| Compound | Space group | Functional | Mass per unit volume [g/cc] | E_compound − E_competing phases [meV per atom] | Density of states at the Fermi energy [per eV per atom] | measured |
|---|---|---|---|---|---|---|
| Hf | I-43d, cubic | PBEsol | 13.76 | 96 | 1.44 | Hf (P63/mmc): density 13.29 g/cm³ |